| Compound | Symmetry | Functional | Direction-averaged linear CTE at 300 K from PBEsol [10⁻⁶/K] | Average αL (PBEsol, 300–1000 K) [10⁻⁶/K] | Grüneisen γ (PBEsol, 300 K) | PBEsol thermal pressure coefficient at 300 K [MPa/K] |
|---|---|---|---|---|---|---|
| Y3FeAl3Si2 | P-62m | PBEsol, quasi-harmonic to first order | 10.0 | 10.7 | 1.41 | 2.89 |